| compound | space group | theory | result |
|---|---|---|---|
| Y3Pd2Au | P2_1/m | DFT (r2SCAN) | ρ × λ (worst axis) 30.9 ×10⁻¹⁶ Ω m² |
| KMgScCl6 | P-31c | r2SCAN+rVV10 | d_NN(Sc–Cl) 2.49 Å; d_NN(Mg–Cl) 2.50 Å; d_NN(K–Cl) 3.08 Å |